Calculated properties

bare m-HfO2(001) surface, surface Hf atom (bonded to 6 O and H; 1.2 Å below the adsorbate-free surface's top heavy atom) beside intact adsorbed Si2H6, adsorption density 0.95 nm⁻²
functional: HSE06 ΔSCF on r2SCAN+rVV10 geometries
remark: its lab check passed, but had no case like this; the surface is metastable, as it has a lower form; at best metastable, as a reacted form is lower; a bond of the surface opens; less sure for a transition metal in a compound
core-level Hf 4f7/2 binding-energy shift (relative to the substrate's own line): 0.01 eV

homogeneous gas-phase protolytic reaction between BCl3 and CH3SH producing BCl2SCH3 and HCl
functional: transition-state theory with Eckart tunneling on CCSD(T)//ωB97X-D3(BJ)
remark: the same calculation in ωB97M-V missed its lab check on rates
log10 of the rate constant in cm³ molecule⁻¹ s⁻¹ (100 °C, high-pressure limit): -24.1
log10 of the rate constant in cm³ molecule⁻¹ s⁻¹ (200 °C, high-pressure limit): -21.9
log10 of the rate constant in cm³ molecule⁻¹ s⁻¹ (300 °C, high-pressure limit): -20.5
log10 of the rate constant in cm³ molecule⁻¹ s⁻¹ (400 °C, high-pressure limit): -19.4

amorphous indium gallium oxide with an atomic In:Ga ratio of 1:2, O atom (bonded to 1 In and 2 Ga at 1.90 to 2.10 Å), sample 4, generated by quenching, no defect introduced
functional: r2SCAN with semicore states
remark: such values missed their lab check; a learned potential made the glass
quadrupole coupling C_Q of ¹⁷O: 5.34 MHz

orthorhombic ZrPbO3, N_O defect, 4f position with 2 nearest-neighbour Zr atoms (mean distance 2.05 Å), μ set by the pure elements
functional: HSE06
remark: not checked against measurements
formation energy with Fermi level in mid gap: 4.37 eV
most stable charge with Fermi level in mid gap: -1 e
formation energy with Fermi level at valence band top (charge -1): 6.33 eV

vitreous GeO2, reaction Ge-O + NH3 → Ge-NH2 + H-O of one molecule with one Ge-O bond, scission of one 1.76 Å bond chosen for its low-energy product, with 4 O around the attacked germanium and 2 Ge subtending 142° at the leaving oxygen
functional: r2SCAN+rVV10
remark: this method missed its lab check on reaction energies; a learned potential made the glass
reaction energy (from the free gas and the empty glass, negative if favourable): -0.88 eV

H adatom on Al/Ru-terminated RuAl(110)
functional: RPBE//rev-vdW-DF2
remark: the same calculation in rev-vdW-DF2 missed its lab check
formation energy (against H2(g)): -0.53 eV

(101) ZnF2 surface, reaction Zn(hfac)2* → Zn vacancy + Zn(hfac)2(g) at a top Zn atom (originally bonded to 5 F), A = 1.32 nm² per surface cell
functional: HSE06-D3(BJ)//r2SCAN+rVV10
remark: not checked against measurements; a state may be metastable; a structure isn't fully relaxed
desorption energy of the etch product: 2.78 eV

the reactant complex of the gas-phase abstraction WH2Cp2 + Br → WHCp2 + HBr, doublet
functional: PBE0-D3(BJ)//ωB97X-D3(BJ)
remark: not checked against measurements; strong spin-orbit coupling is left out
enthalpy at 298 K relative to the separated reactants: -124.5 kJ/mol

the reaction Mo((CH3)3CN)2Cl2* → Mo(CH3C(CH2)(CH3)N)((CH3)3CN)Cl2* + H* on Mo(110) precovered with 14.3 Zn per nm², 1.75 nm² cell
functional: harmonic transition-state theory on RPBE//rev-vdW-DF2
remark: an adsorbed state may be short-lived; may be too fast, as any rise to the separated fragments isn't counted; the reactant is unbound in this method, so this means little
log10 of the forward rate constant in s⁻¹ (200 °C): -6.5
log10 of the forward rate constant in s⁻¹ (300 °C): -3.2
log10 of the forward rate constant in s⁻¹ (400 °C): -0.9

wurtzite AlN [P63mc], Ge on Al's site next to Zr on Al's site, charge -1, spin 1/2, about Cs symmetry, nucleus: Zr with 4 N at 2.01 to 2.28 Å and 1 Ge at 2.60 Å, part of the defect and with the most spin
functional: PBEsol on HSE06 geometries
net spin on the atom (in its Voronoi cell): 0.429 electrons

single Re atom adsorbed on Au(100)
functional: r2SCAN+rVV10
distance to the nearest Au atom (at the easiest hop's saddle): 2.57 Å
height above the clean surface's outermost atom (at the easiest hop's saddle): 1.98 Å
Bader charge (at the easiest hop's saddle): 0.51 e
magnitude of its Hirshfeld spin moment (at the easiest hop's saddle): 4.47 μB

insertion reaction MoOCl4 + GeH2 → MoO(GeH2Cl)Cl3 in the gas phase
functional: PBE0-D3(BJ)//ωB97X-D3(BJ)
remark: the same calculation in ωB97M-V missed its lab check on transition metals' reaction enthalpies
reaction enthalpy at 298 K: -225.7 kJ/mol

reaction Hf(N(CH3)2)2(NH2)(Cp)* + H* → Hf(N(CH3)2)(NH2)(Cp)* + HN(CH3)2* on Hf/N-terminated HfN(100)
functional: r2SCAN+rVV10//rev-vdW-DF2
remark: this method puts whole depositions too far uphill
reaction energy (each species adsorbed separately): 0.60 eV

AbC BcA-stacked ZrSSe/HfSe2 heterobilayer with ZrSSe on top, ordered S-Zr-Se from the bottom, site order bottom to top, uppercase = anion, coherently strained layers
functional: rev-vdW-DF2
remark: not checked against measurements; sensitive to the choice of valence shells
energy relative to AbC AbC stacking: 30.90 meV per unit cell
interlayer spacing between the facing atomic planes: 3.126 Å

HfB2 [P6/mmm], iron diffusing interstitially
functional: r2SCAN
remark: not checked against measurements; a structure wasn't relaxed in its final electronic state
migration barrier (within the (001) plane): 1.55 eV
migration barrier (in all three dimensions): 2.08 eV
energy of the true interstitial above the lowest form, where it takes a host atom's site: 1.04 eV
migration barrier as a true interstitial, never resting on a host atom's site: 0.51 eV

wurtzite ZnO, clean (10-10) surface, ordered monolayer of the phosphonic acid C6H7O3P (R-PO(OH)2 → RPO3H* + H*, R = phenyl, H* on a surface anion), 1-molecule cell, 2.98 molecules/nm²
functional: rev-vdW-DF2
remark: this kind of calculation missed its lab check; such tilts were far too large
tilt of the tails from the surface normal: 18 degrees